DFT results

compound & symmetry & system & functional & result \\
\hline
orthorhombic Hf$_{2}$SnSiO$_{8}$ & Immm, #71 & - & PBE & mean atomic volume 11.5 Å³/atom \\
rhombohedral GaScO$_{3}$ & R32, #155 & neutral Sc monovacancy (V$_{Sc}$), 40-atom supercell & PBEsol & total spin magnetic moment of the cell 2.999 Bohr magnetons; maximum spin magnetic moment on a single atom 0.429 Bohr magnetons \\